DFT results

[ωB97X-D3(BJ)] gaseous AuMe2, name: dimethylgold: charge on the Au atom from Hirshfeld population analysis (HPA) = 0.24 e, Hirshfeld fragment charge per coordinated methyl group = -0.12 e, Hirshfeld spin population on the Au atom = 0.36, Hirshfeld fragment spin population per methyl ligand = 0.32
[ωB97X-D3(BJ)] gaseous AuMe(PMe3), name: methyl(trimethylphosphine)gold: charge on the Au atom from Hirshfeld population analysis (HPA) = 0.05 e, net Hirshfeld charge on the Me ligand = -0.29 e, Hirshfeld charge on the trimethylphosphine ligand = 0.24 e
[ωB97X-D3(BJ)] gaseous Au(NH3)⁻, singlet, in loosely held pieces, anion of: amminegold: charge on the Au atom from Hirshfeld population analysis (HPA) = -0.87 e